Computed values

Formula, Symmetry, Method, Result
orthorhombic Hf2AgTeO8, Cmmm, DFT (r2SCAN), main component V_zz of the EFG tensor at Te 6.55 ×10²¹ V/m²; electric field gradient asymmetry η at the tellurium nucleus 0.59
Na5Tb4Si4O16F, I-4, DFT (r2SCAN), modulus of elasticity in shear 54.1 GPa; modulus of elasticity 141 GPa; transverse contraction ratio 0.30; ρ_calc 5.20 g/cm^3; bulk modulus (K) 117 GPa; universal anisotropy index A^U 0.11